TaNb₃S₆ (P6₃22, No. 182) by DFT (r2SCAN) => principal component of the electric field gradient at the tantalum site -4.97 ×10²¹ V/m², electric field gradient asymmetry η at the tantalum nucleus 0.00, unsigned quadrupole coupling constant (QCC) of Ta 381 MHz, frequency of the uppermost Ta NQR line 81.6 MHz, principal component of the electric field gradient at the sulfur site 2.01 ×10²¹ V/m², electric field gradient asymmetry η at the sulfur nucleus 0.09
AcAg₂ (P6/mmm, No. 191) by DFT (r2SCAN) => principal component of the electric field gradient at the actinium site 6.02 ×10²¹ V/m², electric field gradient asymmetry η at the actinium nucleus 0.00, principal component of the electric field gradient at the silver site 10.9 ×10²¹ V/m², electric field gradient asymmetry η at the silver nucleus 0.00
RbSi3BO8 (C2) by DFT (r2SCAN) => principal component of the electric field gradient at the rubidium site 3.85 ×10²¹ V/m², electric field gradient asymmetry η at the rubidium nucleus 0.91, unsigned quadrupole coupling constant (QCC) of Rb 12.4 MHz, frequency of the uppermost Rb NQR line 7.01 MHz, principal component of the electric field gradient at the boron site 0.11 ×10²¹ V/m², electric field gradient asymmetry η at the boron nucleus 0.85
BaCo₃O₆ (C2/m, No. 12) by r2SCAN+U => principal component of the electric field gradient at the barium site -27.1 ×10²¹ V/m², electric field gradient asymmetry η at the barium nucleus 0.10, unsigned quadrupole coupling constant (QCC) of Ba 155 MHz, frequency of the uppermost Ba NQR line 77.6 MHz
Na₄CdUO₆ (C2/m, No. 12) by DFT (r2SCAN) => principal component of the electric field gradient at the cadmium site 15.2 ×10²¹ V/m², electric field gradient asymmetry η at the cadmium nucleus 0.36, principal component of the electric field gradient at the uranium site 8.55 ×10²¹ V/m², electric field gradient asymmetry η at the uranium nucleus 0.99
Tl₂AgGeCl₅ (Cmc2₁, No. 36) by r2SCAN+rVV10 => principal component of the electric field gradient at the silver site 7.99 ×10²¹ V/m², electric field gradient asymmetry η at the silver nucleus 0.46, principal component of the electric field gradient at the germanium site -9.25 ×10²¹ V/m², electric field gradient asymmetry η at the germanium nucleus 0.18, unsigned quadrupole coupling constant (QCC) of Ge 43.9 MHz, frequency of the uppermost Ge NQR line 7.29 MHz
C13H17BrO3 (P21) by r2SCAN+rVV10 => principal component of the electric field gradient at the bromine site 72.9 ×10²¹ V/m², electric field gradient asymmetry η at the bromine nucleus 0.12, unsigned quadrupole coupling constant (QCC) of Br 544 MHz, frequency of the uppermost Br NQR line 273 MHz
Sr₂Pt₃Zn₄Ga (P4̄m2, No. 115) by DFT (r2SCAN) => principal component of the electric field gradient at the strontium site 2.82 ×10²¹ V/m², electric field gradient asymmetry η at the strontium nucleus 0.43, unsigned quadrupole coupling constant (QCC) of Sr 20.8 MHz, frequency of the uppermost Sr NQR line 3.42 MHz, principal component of the electric field gradient at the gallium site -2.01 ×10²¹ V/m², electric field gradient asymmetry η at the gallium nucleus 0.00